First-principles data

DFT-r2SCAN run on ScBO3 in C2/c, (31-1) surface finished: surface energy = 0.9 J/m2
DFT-r2SCAN run on RhSbTe(011) surface in Pnma finished: surface energy = 0.7 J/m2
DFT-r2SCAN run on CaTa2O4 in P-6m2, (0001) surface (remark: may be polar) finished: surface energy = 1.9 J/m2
DFT-r2SCAN run on Zn₂₃Cr₇HfGeN₃₂(100) surface in Cm, ISPIN = 1 (remark: may be polar) finished: surface energy = 1.4 J/m2
DFT-r2SCAN run on Sc₄Mg₃Si₂(102̄) surface in P2/m finished: surface energy = 1.1 J/m2
DFT-r2SCAN run on KAgMgSnO₄(101) surface in P2₁/c finished: surface energy = 0.7 J/m2
DFT-r2SCAN run on Sc₂MgCu₂(001) surface in P4/mbm finished: surface energy = 1.4 J/m2
r2SCAN+U run on MoO2 in Pbcn, (221) surface finished: surface energy = 1.3 J/m2
DFT-r2SCAN run on ScZr4Co2Ni3Sn5 in C2, (20-1) surface finished: surface energy = 1.8 J/m2
r2SCAN+rVV10 run on Ru₂ZnSn(311) surface in Fm3̄m finished: surface energy = 2.0 J/m2
r2SCAN+rVV10 run on radium nitrate (Ra(NO₃)₂) in Pa3̄, (111) facet finished: surface energy = 0.3 J/m2
DFT-r2SCAN run on Ni₂ZnSi₃(0001) surface in R3m, ISPIN = 1 finished: surface energy = 1.5 J/m2